reaction of ScBr2F with HF to form ScBrF2 and HBr in the gas phase
functional: ωB97X-D3(BJ)
Sc–Br bond distance (reacting bond, first reactant): 2.43 Å
BO_Mayer(Sc–Br) of the reacting bond in reactant 1: 1.06
q_Hirshfeld(Sc) in the first reactant: 0.73 e
reacting H-F bond distance in reactant 2: 0.93 Å
Mayer bond order in reactant 2 of the H–F bond involved in the reaction: 0.97

amorphous-phase CaMgSi2O6, reaction Si-O + NH3 → Si-NH2 + H-O of one molecule with one Si-O bond, at the bond with the lowest transition state found
functional: rev-vdW-DF2 on r2SCAN+rVV10 geometries
remark: barely checked against measurements; a learned potential made the glass; probably about 0.2 eV too low, to judge by coupled cluster on molecules; the search is unsure in glasses with a metal; includes the molecule's move from another atom, where it may react more easily
energy barrier relative to the most stable pre-reaction complex at the bond: 0.47 eV